Calculated properties

At the r2SCAN level, the (112) surface plane of Ag3PO4 (I-42m) (O-terminated, with Ag3P beneath and, on the other side, terminated by 3 O, with Ag3P beneath) shows a mean surface energy of 0.43 J/m² and a mean tensile surface stress averaged over directions of 1.1 N/m. According to r2SCAN, the (100) surface plane of bowieite (Rh2S3) (S-terminated, with Rh beneath) has a tensile surface stress averaged over directions of 0.0 N/m. According to HSE06, the (0001) surface plane of WMo3Se8 (P-6m2) (Se-terminated, with Mo, Se, Se and W beneath, from the bulk band edges) has an electron affinity of 3.9 eV. At the r2SCAN with HSE06 band edges level, a gallium monovacancy (V_Ga) in SrGa2O4 (P2_1) (site 2a at 0.29 0.33 0.81) shows an emission width at 300 K (electron capture at charge 0) of 0.68 eV. According to r2SCAN, the (01-12) surface of ZrCo3B2 (R-3m) (ending in half a plane of Co over ZrCoB2) has a work function of 4.3 eV. At the r2SCAN with HSE06 band edges level, nitrogen on the boron site (N_B) in Mg3BN3 (P4/mmm) (in the growth that favours it most) (remark: further charges may be stable) shows a formation energy with Fermi level in mid gap of 3.49 eV. At the r2SCAN level, a neutral O vacancy in CuWO3F2 (P21/m) (site 4f at 0.12 0.11 0.31, O-rich) (remark: ends as F on O's site beside a vacancy of F) shows a formation energy of 3.1 eV. At the r2SCAN level, the (001) surface plane of monoclinic CsHSO4 (H-terminated, with O beneath, from the bulk band edges) shows an ionization potential of 7.0 eV. At the r2SCAN level, the (110) surface plane of Zr3Zn3N (Fd-3m) (Zn-terminated, with 2 Zr beneath) shows a work function of 3.6 eV. At the r2SCAN+rVV10 with HSE06 band edges level, carbon on the arsenic site (C_As) in Ca3AsCl3 (Pm-3m) shows a unpaired electrons (charge +1) of 2, a unpaired electrons (charge 0) of 1 and a unpaired electrons (charge -1) of 0.00. According to r2SCAN, the (101) surface plane of B11 ZrAg (P4/nmm) (Zr-terminated, with Zr beneath) has a work function of 3.5 eV. At the r2SCAN with HSE06 band edges level, hydrogen at an interstitial site (H_i) in Ba2WO3F4 (Cc) shows an emission width at 300 K (hole capture at charge 0) of 0.78 eV.